DFT results

With HSE06, we obtain for La on Al's site next to interstitial O in α-Al2O3 (R-3c) (charge +1, spin 1/2, about C1 symmetry) an integrated spin density summed over all Al sites of 0.00 electrons, an integrated spin density summed over all La sites of 0.00 electrons and an integrated spin density summed over all O sites of 1.00 electrons.
Calculations on the B<sub>Al</sub>–Mg<sub>Al</sub> center in wurtzite aluminum nitride (P6<sub>3</sub>mc) (net charge 0, electron spin 1/2, roughly Cs local symmetry) with r²SCAN on HSE06 geometries yield an integrated spin density summed over all Al sites of 0.01 electrons, an integrated spin density summed over all B sites of 0.00 electrons, an integrated spin density summed over all Mg sites of 0.00 electrons and an integrated spin density summed over all N sites of 1.00 electrons.